First-principles data

Q: What does rev-vdW-DF2 on r2SCAN+rVV10 geometries give for Ta adatom on freestanding h-BN monolayer with a B vacancy, biaxially stretched by 6% (remark: not checked against measurements)?
A: The barrier to pass through the sheet from where it lands is 0.05 eV.

Task: estimate the r2SCAN result for an ordered alloy with Si on 1 of 2 Ge sites in Ge [Fd-3m] (neutral GeSi cell of symmetry F-43m, in tension along [111], other stresses relaxed).
Answer: volume change (at 15% tensile strain) 12.3 %, volume change (at 17.5% tensile strain) 14.5 %, volume change (at 20% tensile strain) 16.7 % and volume change (at 22.5% tensile strain) 19.2 %

Q: What does binary-encounter-Bethe (BEB) theory on Hartree-Fock orbitals with an ωB97M-V threshold give for gaseous WF4(OH) (name: tetrafluoro(hydroxo)tungsten) (remark: not checked against measurements; Hartree-Fock's electronic state may differ from DFT's)?
A: The total electron-impact ionization cross section at 10 eV is 0.0268 Å², the total electron-impact ionization cross section at 12 eV is 0.120 Å², the total electron-impact ionization cross section at 15 eV is 0.248 Å², the total electron-impact ionization cross section at 20 eV is 0.895 Å², the total electron-impact ionization cross section at 30 eV is 3.56 Å² and the total electron-impact ionization cross section at 50 eV is 6.58 Å².

Task: estimate the HSE06 (partly with r2SCAN force constants) + T-matrix and Boltzmann transport result for C on Sn's site in rutile SnO2 [P42/mnm] (neutral, C relaxed off the site, like an interstitial beside a vacancy, 1e20 defects/cm³, averaged over directions) (remark: the same calculation in r2SCAN missed its lab check).
Answer: lattice thermal conductivity at 200 K 31.9 W/(m K), lattice thermal conductivity at 400 K 19.2 W/(m K) and lattice thermal conductivity at 600 K 14.0 W/(m K)

Q: What does r2SCAN give for an O atom (bonded to 3 In and 1 Ga; 3.83 Å from the defect) at an O vacancy (charge 0; the missing O was bonded to 2 Ga and 1 Zn; nearest metals Ga at 1.4 Å, Ga at 1.6 Å, Zn at 2.2 Å, Ga at 3.3 Å and In at 3.3 Å) in a-InGaZnO4 (low density, 5.24 g/cc) (remark: such values missed their lab check; a learned potential made the glass)?
A: The quadrupole coupling C_Q of ¹⁷O is -2.64 MHz and the field-gradient asymmetry η is 0.70.

Task: estimate the DD-PBE0 on HSE06 geometries result for La_Hf in m-hafnium dioxide (spin-1 center in the +1 charge state, symmetry close to C1) (remark: a lower, rearranged state exists).
Answer: net spin on all the Hf atoms -0.06 electrons, net spin on all the La atoms 0.04 electrons and net spin on all the O atoms 2.02 electrons

Task: estimate the PBEsol + a wind-force scattering model result for the jump of one host Al atom into a neighboring Al vacancy in Al8Mo3 [C2/m, no. 12] (2.71 Å hop between equivalent Al 4i sites (nearest neighbor Al at 2.68 Å), jump vector (0.26, 0, -0.08) in fractional coordinates, β = 101°) (remark: the same calculation in r2SCAN missed its lab check; the scattering model may not suit this case; may be far off, as the crystal has few carriers; its sign is often wrong in transition metals).
Answer: electron-wind coefficient K, the wind's effective charge times the resistivity (negative if pushed along the electron flow) (current along the jump) 4383 μΩ cm

Q: What does rev-vdW-DF2 give for the surface reaction cyclo[CH(SiI3)CHCHCHCH]* → cyclo[CH(SiI2)CHCHCHCH]* + I* on a C54-TiSi2(111) surface terminated by Si (remark: not checked against measurements)?
A: The reaction energy (each species adsorbed separately) is -1.04 eV.

Q: What does HSE06 give for a Si dangling bond (backed by three Si, a centre of the Pb family) near the interface of SiO2 on Si0.75Ge0.25(110) strained to the silicon lattice (located in Si0.75Ge0.25, interface 2 at a distance of 0.8 Å) (remark: one site in one model; this method failed its lab check on Si and SiC)?
A: The vertical level above valence band of Si0.75Ge0.25 (charge 0 to -1) is 1.14 eV, the relaxation energy after the vertical transition (charge 0 to -1) is 0.29 eV, the vertical level above valence band of Si0.75Ge0.25 (charge -1 to 0) is 0.47 eV, the relaxation energy after the vertical transition (charge -1 to 0) is 0.38 eV and the mass-weighted displacement ΔQ between the charge states (0/-1) is 2.8 amu^½ Å.

Task: estimate the ωB97M-V/SMD//B3LYP-D4 result for the second transition state (TS2) on the pathway in which OH⁻ attacks SiH2F-GeH3 (a cluster representing SiGe) in water and breaks its Si–Ge bond (3 further explicit waters, etchant at 1 mol/L, associative path; at this point: Si-Ge breaks).
Answer: Si-Ge Wiberg bond order (bond to the leaving group) 0.28, intrinsic atomic orbital charge on the central Si 1.34 e and intrinsic atomic orbital charge on the leaving Ge -0.31 e

Q: What does CCSD(T) with measured sublimation enthalpies and rev-vdW-DF2's formation energy of the solid give for the reaction 2 Rh(C2H4)2Cp(g) + 9 AlH3(N(CH3)3)(g) → Rh2Al9(s) + 2 CpH(g) + 9 N(CH3)3(g) + 4 C2H4(g) + 25/2 H2(g)?
A: The reaction enthalpy at 298 K is -4.07 eV.

Task: estimate the BEEF-vdW on rev-vdW-DF2 geometries result for an ordered monolayer of the phosphonic acid C12H11O3P (R-PO(OH)2 → RPO3H* + H*, R = biphenyl-4-yl, H* on a surface anion) on bare Cu2O(111) (4.84 molecules per nm², 3 per cell) (remark: not checked against measurements; a non-stoichiometric surface may be more stable; not every molecule is bonded to the surface; protons moved, so the layer isn't quite the equation's product; includes a rearrangement of the surface).
Answer: reaction energy per molecule (from the uncoated surface and the gas, negative if favourable) -1.81 eV

Task: estimate the RPBE//r2SCAN+rVV10 result for the reaction aniline → C6H6N* + H* (by C-H scission) on bare Ir(111) (1.02 nm² cell) (remark: r2SCAN+rVV10 missed its lab check on barriers).
Answer: activation barrier (from the adsorbed state) 1.20 eV and transition-state energy (relative to the separated reactants) 0.93 eV

Task: estimate the RPBE result for oxygen interstitial in an asymmetric Σ27 CSL boundary of fcc rhodium, misorientation angle 35.4°, boundary planes (1 -4 1)/(-11 -4 5) (rank 1 among 146 sites, lowest MLIP energy first, solute density 1.09 nm⁻²) (remark: not checked against measurements).
Answer: segregation energy from its most stable site in bulk Rh (negative if bound) -1.94 eV

Q: What does rev-vdW-DF2//r2SCAN+rVV10 give for acetic acid adsorbed on bare hexagonal La2O3(0001) (coverage 0.83 per nm², reacted: split into C2H3O2 (on La) and H (on O), 1 O-H bond opened) (remark: other products may be lower)?
A: The reactive adsorption energy from the gas (negative if exothermic) is -1.63 eV.

Q: What does rev-vdW-DF2 give for the reaction CH3CHC(O)CHC* + O* → CH2CHC(O)CHC* + OH* on Ru(0001)?
A: The C-H distance in the transition state (breaking bond) is 1.38 Å, the H-O distance in the transition state (forming bond) is 1.21 Å, the magnitude of the transition state's imaginary frequency (rigid slab) is 1319 cm-1, the net Bader charge on the adsorbate in the transition state is -1.54 e and the zero-point correction to the forward barrier is -0.12 eV.

Task: estimate the TASK on r2SCAN geometries result for O-doped GaN (P63mc, 2.08% of N sites substituted, 9.2×10²⁰ cm⁻³) (periodic neutral impurities, r2SCAN lattice of the undoped host, spin-orbit coupling neglected) (remark: the same calculation in HSE06 missed its lab check).
Answer: rise of the absorption edge (undoped host with as many electrons in rigid bands) 1.313 eV, optical effective mass (undoped host with as many electrons in rigid bands) 0.406 m_e and unscreened plasma energy (undoped host with as many electrons in rigid bands) 1.76 eV

Task: estimate the LAK result for Pt2Ga [Pmma, no. 51] (structure optimized with r2SCAN, axes chosen so that a > c > b).
Answer: mean Fermi velocity 4.12 ×10⁵ m/s

Q: What does LAK on r2SCAN geometries give for an O atom (bonded to 3 In; 3.39 Å from the defect) at interstitial H (charge +1; as a hydroxyl; nearest metals In at 2.5 Å, In at 2.7 Å, In at 2.7 Å, Ga at 2.8 Å and Ga at 2.9 Å) in amorphous In-Ga oxide (In:Ga = 3:1) (remark: such values missed their lab check; a learned potential made the glass; includes a lasting rearrangement of the glass)?
A: The quadrupole coupling C_Q of ¹⁷O is 4.33 MHz.

Task: estimate the r2SCAN result for tungsten disilicide (WSi2) [I4/mmm, no. 139] (C11b, uniaxial strain ⊥ (100), transverse lattice vectors fixed) (remark: past the first instability in r2SCAN).
Answer: strain energy (at 18% tensile strain) 428.7 meV/atom, strain energy (at 21% tensile strain) 545.4 meV/atom, strain energy (at 24% tensile strain) 662.5 meV/atom and strain energy (at 27% tensile strain) 777.7 meV/atom

Task: estimate the transition-state theory on HSE06-D3(BJ)//r2SCAN+rVV10 result for the reaction H* + H* → H2(g) (recombinative desorption) with one atom from each of two neighbouring top atoms that aren't dimerised (SiH-H and GeH-H) on hydrogen-passivated silicon (001) surface with 2×1 periodicity (in-plane supercell area 2.36 nm²) (remark: r2SCAN+rVV10 missed its lab check on barriers; a lower path may exist).
Answer: log10 of the rate constant of crossing the barrier in s⁻¹ (400 °C) -4.0, log10 of the rate constant of crossing the barrier in s⁻¹ (600 °C) 0.0, log10 of the rate constant of crossing the barrier in s⁻¹ (800 °C) 2.5 and log10 of the rate constant of crossing the barrier in s⁻¹ (1000 °C) 4.3

Q: What does PBEsol on rescaled r2SCAN geometries give for a free-standing 4 nm thick (110) film of rhodium aluminide (RhAl) [Pm-3m, no. 221] (19 monolayers, 300 K, transport along [1-10]) (remark: not checked against measurements)?
A: The ballistic conductance per width (Fermi level shifted by -0.2 eV) is 18.0 G₀/nm, the ballistic conductance per width (Fermi level shifted by -0.1 eV) is 18.1 G₀/nm, the ballistic conductance per width (Fermi level shifted by +0.1 eV) is 21.0 G₀/nm and the ballistic conductance per width (Fermi level shifted by +0.2 eV) is 24.7 G₀/nm.

Task: estimate the B2GP-PLYP-D3(BJ)//ωB97X-D3(BJ) result for the gas-phase dissociative electron attachment e⁻ + Al(nPr)Cl2 → Al(nPr)Cl⁻ + Cl (remark: not checked against measurements).
Answer: thermochemical threshold energy at 0 K 3.58 eV

Task: estimate the rev-vdW-DF2 result for a 5-layer stack of MoS2 in AbA BcB CbC AcA CbC stacking (site order: bottom to top, uppercase = anion) (remark: not checked against measurements).
Answer: lattice constant (fixed at the lone layer's) 3.163 Å, interlayer binding energy (per interface) 22.69 meV/Å², electrostatic potential step (vacuum above minus below) -62.9 mV and out-of-plane 2D polarization (positive upward) -0.557 pC/m

Q: What does r2SCAN give for a Zn atom (bonded to 4 O; 3.87 Å from the defect) at interstitial H (charge -1; as a hydroxyl; nearest metals Zn at 2.6 Å, In at 2.7 Å, In at 2.8 Å, Zn at 2.9 Å and Zn at 2.9 Å) in a-In-Zn-O (cation ratio In:Zn = 1:3) (remark: not checked against measurements; a learned potential made the glass; it may ionize in a larger cell; metals trap two of the electrons, and in HSE06 such forms are almost never as stable as charge +1; without the cell's charged background, about 0.2 eV higher per unit of positive charge; with the core hole its sign may differ)?
A: The initial-state Zn 1s binding-energy shift (relative to its element's mean in the defect-free film) is -0.21 eV and the initial-state Zn 1s binding-energy shift (relative to the same atom without the defect) is -0.01 eV.

Q: What does LAK on r2SCAN geometries give for an O atom (bonded to 1 In and 2 Ga; 3.70 Å from the defect) at an O vacancy (charge +2; the missing O was bonded to 1 Ga and 2 Zn; nearest metals Zn at 2.0 Å, Ga at 2.1 Å, Zn at 2.3 Å, In at 3.5 Å and Ga at 3.6 Å) in amorphous In-Ga-Zn-O (In:Ga:Zn = 4:2:3) (remark: such values missed their lab check; a learned potential made the glass)?
A: The quadrupole coupling C_Q of ¹⁷O is 4.15 MHz.

Task: estimate the RPBE//rev-vdW-DF2 result for the reaction Ni(cyclo[CCHCHCHCH])(CH2CHCH2)* → Ni(CH2CHCH2)* + cyclo[CCHCHCHCH]* on Al/Ni-terminated NiAl(110) (remark: this method puts whole depositions too far uphill).
Answer: reaction energy (each species adsorbed separately) 0.20 eV

Q: What does r2SCAN-D4//ωB97X-D3(BJ) give for the SiFClI + I channel of gas-phase SiFClI2 dissociation (remark: not checked against measurements)?
A: The bond dissociation energy at 0 K is 2.97 eV.

Task: estimate the HSE06-D3(BJ)//r2SCAN+rVV10 result for the reaction Ru(tmm)(CO)3 → Ru(tmm)(CO)2* + CO (Ru(tmm)(CO)3 = tricarbonyl(trimethylenemethane)ruthenium) on amorphous SiO2 with 4.1 F per nm² (1.45 nm² cell) (remark: r2SCAN+rVV10 missed its lab check on barriers; a lower path may exist; one patch of a glass that a learned potential made; the slab has a lower form).
Answer: activation barrier (from the adsorbed state) 2.16 eV and transition-state energy (relative to the separated reactants) 1.38 eV

Q: What does PBEsol on HSE06 geometries give for Si_Hf in hafnon (hafnium orthosilicate) (charge +2, spin 1, about C1 symmetry, nucleus: O with 1 Si at 1.67 Å and 1 Hf at 2.15 Å, 2.85 Å from the atom with the most spin) (remark: a lower, rearranged state exists)?
A: The isotropic ¹⁷O hyperfine coupling a is -12.1 MHz, the axial ¹⁷O hyperfine coupling b (A∥ = a + 2b) is -36.6 MHz, the quadrupole coupling eQVzz/h of ¹⁷O is -6.78 MHz and the net spin on the atom (in its Voronoi cell) is 0.535 electrons.

Task: estimate the r2SCAN result for an O atom (bonded to 2 Ga and 1 Zn; 3.14 Å from the defect) at an O vacancy holding one H (charge -1; as H on metal; the missing O was bonded to 2 In and 1 Ga; nearest metals In at 2.0 Å, In at 2.3 Å, Ga at 2.4 Å, Ga at 3.0 Å and Zn at 3.5 Å) in amorphous In-Ga-Zn-O (In:Ga:Zn = 3:1:2) (remark: not checked against measurements; a learned potential made the glass; metals trap two of the electrons, and in HSE06 such forms are almost never as stable as charge +1; without the cell's charged background, about 0.2 eV higher per unit of positive charge; with the core hole its sign may differ).
Answer: initial-state O 1s binding-energy shift (relative to its element's mean in the defect-free film) 0.23 eV and initial-state O 1s binding-energy shift (relative to the same atom without the defect) 0.12 eV

Task: estimate the RPBE result for Bi_5 cluster adsorbed on bare tetragonal W2N(001) adopting the β-Mo2N structure (no reaction with the surface) (remark: the same calculation in r2SCAN+rVV10 missed its lab check; a much lower form may have been missed; the surface is metastable, as it has a lower form).
Answer: energy of the heaped or upright form less the flat-lying form 3.36 eV